{"compound": "tetragonal NaAlGe", "space_group": "P4/nmm, #129", "system": "(100) slab, 4.2 Å thick layer", "method": "PBE", "remark": "doubtful: it includes the strain energy of another functional's geometry", "surface formation energy [J/m²]": 0.6}
{"compound": "orthorhombic TiSi", "space_group": "Cmmm, #65", "system": "(100) slab, 7.3 Å thick layer", "method": "r2SCAN", "remark": "doubtful: it includes the strain energy of another functional's geometry", "surface formation energy [J/m²]": 1.7}
{"compound": "vacancy-ordered double perovskite Cs2PtBr6", "system": "(110) slab, 3.8 Å thick layer", "method": "PBEsol", "surface formation energy [J/m²]": 0.1}
{"compound": "rutile WO2", "space_group": "P42/mnm", "system": "(001) surface, 6.8 Å film", "method": "PBE", "surface formation energy [J/m²]": 1.6}
{"compound": "orthorhombic CdZn2S2Se", "space_group": "Imm2, #44", "system": "(100) slab, 8.0 Å thick layer", "method": "Stillinger-Weber (force field)", "surface formation energy [J/m²]": 1.0}
{"compound": "Ti", "space_group": "Fm-3m", "system": "(110) surface, 8.6 Å film", "experimental value": "Ti (P63/mmc): mean surface energy 1.7 J/m²", "method": "rev-vdW-DF2", "remark": "doubtful: it includes the strain energy of another functional's geometry", "surface formation energy [J/m²]": 2.1}
{"compound": "monoclinic GaAlS3", "space_group": "C2/m, #12", "system": "(100) slab, 15.1 Å thick layer", "method": "PET-MAD-S 1.6 (machine-learned potential)", "surface formation energy [J/m²]": 0.2}
{"compound": "orthorhombic TiMoN", "space_group": "Imma, #74", "system": "(110) slab, 4.5 Å thick layer", "method": "SevenNet-l3i5 (machine-learned potential)", "surface formation energy [J/m²]": 2.2}
{"compound": "orthorhombic WTiO4", "space_group": "Cmmm, #65", "system": "(010) slab, 13.9 Å thick layer", "method": "LDA", "remark": "doubtful: it includes the strain energy of another functional's geometry", "surface formation energy [J/m²]": 1.0}
{"compound": "monoclinic TaNbCN", "space_group": "Cm, #8", "system": "(010) slab, 9.0 Å thick layer", "method": "PET-MAD-S 1.6 (machine-learned potential)", "surface formation energy [J/m²]": 3.3}
{"compound": "trigonal ordered PbS0.5Se0.5", "space_group": "P3m1, #156", "system": "(11-20) slab, 5.0 Å thick layer", "method": "PET-OMat-S (machine-learned potential)", "surface formation energy [J/m²]": 0.1}
{"compound": "trigonal TaNbC", "space_group": "P3m1, #156", "system": "(11-20) slab, 7.8 Å thick layer", "method": "PET-OMAD-S (machine-learned potential)", "surface formation energy [J/m²]": 3.3}